Calculated properties

Nb2Be17 in R-3m (r2SCAN-relaxed structure) was studied in r²SCAN + Boltzmann transport with a constant mean free path (remark: not checked against measurements), where its transverse orbital magnetoresistance Δρ/ρ (averaged over three axes, with field times mean free path at 100 T nm) equals 1.9 %, its transverse orbital magnetoresistance Δρ/ρ (averaged over three axes, with field times mean free path at 1000 T nm) equals 46 %, its longitudinal orbital magnetoresistance Δρ/ρ (averaged over three axes, with field times mean free path at 100 T nm) equals 1.2 % and its longitudinal orbital magnetoresistance Δρ/ρ (averaged over three axes, with field times mean free path at 1000 T nm) equals 34 %.
YPt2Sn in P63/mmc (r2SCAN-relaxed structure) was studied in PBEsol + Boltzmann transport with a constant mean free path (remark: not checked against measurements), where its transverse orbital magnetoresistance Δρ/ρ (averaged over three axes, with field times mean free path at 100 T nm) equals 1.4 %, its transverse orbital magnetoresistance Δρ/ρ (averaged over three axes, with field times mean free path at 1000 T nm) equals 34 %, its longitudinal orbital magnetoresistance Δρ/ρ (averaged over three axes, with field times mean free path at 100 T nm) equals 0.94 % and its longitudinal orbital magnetoresistance Δρ/ρ (averaged over three axes, with field times mean free path at 1000 T nm) equals 24 %.